{"formula": "La-Pt-Cu compound LaPt3Cu2", "sg": "P6/mmm", "xc": "r2SCAN+rVV10", "ΔE_f [eV/atom]": -0.73}
{"formula": "At2 H1 La1", "sg": "P6_3/mmc", "xc": "PET-MAD-S 1.6+D3(BJ) (machine-learned potential)", "ΔE_f [eV/atom]": -1.45}
{"formula": "Sr-Cd-Sn compound SrCdSn", "sg": "P6_3mc", "xc": "DFT-LDA", "remark": "doubtful: it includes the strain energy of another functional's geometry", "ΔE_f [eV/atom]": -0.60}
{"formula": "copper selenophosphate", "sg": "P-43m", "xc": "HSE06 hybrid DFT", "remark": "doubtful: it includes the strain energy of another functional's geometry", "ΔE_f [eV/atom]": -0.21}
{"formula": "zirconium niobium aluminum carbide (ZrNbAlC)", "sg": "P-6m2", "xc": "LDA+SOC", "remark": "doubtful: it includes the strain energy of another functional's geometry", "ΔE_f [eV/atom]": -0.63}
{"formula": "CaLa2Hg3", "sg": "P4/mmm", "xc": "AM05", "ΔE_f [eV/atom]": -0.59}
{"formula": "potassium yttrium niobium oxide (K3YNb2O8)", "sg": "P-3m1", "xc": "r2SCAN+D3(BJ)-ATM", "ΔE_f [eV/atom]": -2.86}
{"formula": "Ti-Ru-Ag compound Ti4Ru3Ag", "sg": "Pmmm", "xc": "HSE06 hybrid DFT", "remark": "doubtful: it includes the strain energy of another functional's geometry", "ΔE_f [eV/atom]": -0.62}
{"formula": "KRbSe", "sg": "F-43m", "xc": "BEEF-vdW", "ΔE_f [eV/atom]": -1.11}
{"formula": "C1 In1 N1 Si1", "sg": "P3m1", "xc": "PBEsol+D3(BJ)", "remark": "doubtful: it includes the strain energy of another functional's geometry", "ΔE_f [eV/atom]": -0.17}
{"formula": "Ca-Hf-Cu-Al compound CaHfCu4Al2", "sg": "P-6m2", "xc": "MACE-MPA-0 (machine-learned potential)", "ΔE_f [eV/atom]": -0.26}
{"formula": "ScYSe3", "sg": "P21/m", "xc": "GGA-PBEsol", "ΔE_f [eV/atom]": -1.76}